Al2Ga2GeSb2Te [C2] / MS0 / formation energy: -0.2 eV per atom
monoclinic TaNb3BiN3 [Cm] / LDA / formation energy: -0.9 eV per atom
tetragonal Sr2RuRhGe2 [P-4m2] / revTPSS / formation energy: -0.6 eV per atom
Hf3NbCN3 [Pm-3m] / AM05 / formation energy: -1.6 eV per atom
rhombohedral Al5N2As3 [R3m] / r2SCAN+SOC / formation energy: -0.6 eV per atom
CsAu2RhCl6 [R-3] / LDA (remark: doubtful: it includes the strain energy of another functional's geometry) / formation energy: -0.8 eV per atom
tetragonal Mg6LaTi [P4/mmm] / PBEsol (remark: not the ground state) / formation energy: 0.1 eV per atom
NbV2CN2 [Amm2] / SevenNet-0 (machine-learned potential) / formation energy: -0.7 eV per atom
trigonal NiCu2 [P-3m1] / optB88-vdW / formation energy: 0.0 eV per atom
monoclinic Ta2NbAsP2 [Cc] / LDA / formation energy: -0.9 eV per atom
trigonal WTiMoS6 [P3m1] / r2SCAN+rVV10 / formation energy: -1.2 eV per atom
trigonal TaMo2S5Se [P3m1] / vdW-DF2 / formation energy: -0.9 eV per atom